[hybrid DFT (HSE06)] K₂Zn₆O₇ (P4₂/mnm): calculated band gap = 2.56 eV
[hybrid DFT (HSE06)] TaO₂I (Cmcm): calculated band gap = 1.53 eV
[hybrid DFT (HSE06)] NaCeSn (P6₃/mmc): calculated band gap = 0.00 eV
[hybrid DFT (HSE06)] Ac₂AgIrO₈ (P-1): calculated band gap = 0.97 eV
[hybrid DFT (HSE06)] C7H10O4S2 (Cc): calculated band gap = 4.36 eV
[r²SCAN+rVV10] NaBa₃US₆ (R-3c): calculated band gap = 1.50 eV
[hybrid DFT (HSE06)] CuNiCoSe₄ (Imma): calculated band gap = 0.00 eV
[hybrid DFT (HSE06)] GaAtBr (P1): calculated band gap = 2.37 eV
[hybrid DFT (HSE06)] Rb₂BaZn₃F₁₂ (R-3m): calculated band gap = 0.00 eV
[hybrid DFT (HSE06)] Ba7Nb6O21 (R-3m): calculated band gap = 0.00 eV
[hybrid DFT (HSE06)] RhCu (Pmmn): calculated band gap = 0.00 eV
[r²SCAN+rVV10] InZrSe2 (C2/m): calculated band gap = 0.00 eV
[hybrid DFT (HSE06)] C₄H₁₆Fe₃N₄Se₄ (C2/c): calculated band gap = 2.21 eV
[hybrid DFT (HSE06)] Bi2O(PO4) (C2/c): calculated band gap = 2.39 eV
[hybrid DFT (HSE06)] TiAsSe (Immm): calculated band gap = 0.00 eV
[DFT (r2SCAN)] YCu₄Al₈ (I4/mmm): calculated band gap = 0.00 eV